{"compound": "2H-AlN", "system": "Y_Al–N_i center, charge +3, atom: Y with 6 N at 2.14 to 3.05 Å, part of the defect", "method": "r2SCAN ΔSCF", "remark": "such values missed their lab check, which had only other elements; an unsure alignment", "Y 3d XPS chemical shift vs. Y on the Al site (q = 0) [eV]": 1.93, "initial-state term of ΔEB(Y 3d) (reference: Y on the Al site, defect charge 0) [eV]": 2.02}
{"compound": "hexagonal La2O3", "space_group": "P-3m1", "system": "Y_La–Zr_La center, charge +1, on the O site with 4 La at 2.37 to 2.45 Å, atom: Y with 7 O at 2.27 to 2.67 Å, part of the defect", "method": "r2SCAN ΔSCF", "remark": "such values missed their lab check, which had only other elements", "Y 3d XPS chemical shift vs. Y on the La site (q = 0) [eV]": -0.08, "initial-state term of ΔEB(Y 3d) (reference: Y on the La site, defect charge 0) [eV]": -0.12, "final-state contribution to the Y 3d core-level shift relative to Y on the La site in charge state 0 [eV]": 0.04}